Computed values

When FrMnAtO6 (space group P312) is calculated with r2SCAN with spin–orbit coupling, the orbital moments (spins along [−0.04 0 1], Mn) is -0.019 μB and the orbital moments (spins along [1 0 0.02], Mn) is -0.018 μB.

When CaPdAu2 (space group R-3m) is calculated with r²SCAN, the field gradient Vzz (Au) is -25.1 ×10²¹ V/m², the field gradient's asymmetry (Au) is 0.65, the quadrupole coupling size (Au) is 332 MHz and the highest NQR line (Au) is 177 MHz.